## Cu2ZnI4 (P-42m)
GGA-PBEsol results
remark: doubtful
mean electron effective mass: 0.22 m_e

## ordered Mg$_{0.875}$Hg$_{0.125}$O (#47)
r²SCAN results
remark: without LO-TO splitting
highest zone-center phonon frequency: 639 cm-1

## NbTe$_2$Br$_2$ (#2)
HSE06+D3(BJ) results
remark: without LO-TO splitting
highest zone-center phonon frequency: 282 cm-1

## LuMoO$_4$Cl (#2), ε$_{biax}$ = +2% in the (001) plane
GGA-PBEsol results
energy relative to the unstrained cell: 5.679 meV/atom
mean in-plane stress, positive in tension: 2.669 GPa

## Y2PtPd (Fm-3m)
PET-MAD-S 1.6 (machine-learned potential) results
remark: without LO-TO splitting
highest zone-center phonon frequency: 167 cm-1

## Ag2ZnGeS2Se2 (Fmm2, orthorhombic)
GGA-PBEsol results
volume: 22.5 Å³/atom

## Cs5AgCl4 (I4/mmm)
r²SCAN-L results
hole mass (harmonic mean over directions): 0.595 m_e

## Ir$_3$Al$_5$ (#10)
GGA-PBEsol results
lowest optical phonon at the zone centre (negative if imaginary): 44.89 cm⁻¹
electron-phonon coupling constant λ: 0.282
electrons' mean free path at 300 K: 8.734 nm

## TaIrPtZn (#119)
HSE06 results
bulk modulus: 261 GPa

## Cu3Si2 (C2/m)
r²SCAN results
bulk modulus: 135 GPa

## In2BiP (P-4m2)
GGA-PBEsol results
mean lattice thermal conductivity at 300 K: 4.280 W/(m K)
lattice thermal conductivity across the c axis at 300 K: 4.653 W/(m K)
lattice thermal conductivity along the c axis at 300 K: 3.534 W/(m K)
mean lattice thermal conductivity at 300 K with a single isotope of each element: 4.283 W/(m K)

## IrLiSe2 (P-3m1)
LDA results
elastic constant C13: 39.85 GPa
elastic constant C33: 73.00 GPa
elastic constant C44: 37.39 GPa
Poisson's ratio (Hill average): 0.246
longitudinal speed of sound in a polycrystal: 3.889 km/s
transverse speed of sound in a polycrystal: 2.257 km/s